Within r²SCAN+rVV10, the reaction AsH2C(CH3)3(g) + CH3* → AsHC(CH3)3* + CH4(g) (exchange with a surface group; the molecule's H atom bonds to the surface group's C atom, and the rest of the molecule stays on the surface) at a surface Ga atom on otherwise uncovered (110) surface of GaSb (H on an adjacent Sb, 1.58 nm² surface cell) is found to have a zero-point correction to the activation barrier (from the adsorbed state) of -0.08 eV, a zero-point correction to the transition-state energy (relative to the separated reactants) of -0.07 eV, a zero-point correction to the adsorption energy before reaction of 0.01 eV and a zero-point correction to the reaction energy (from the separated reactants to the separated products) of 0.03 eV.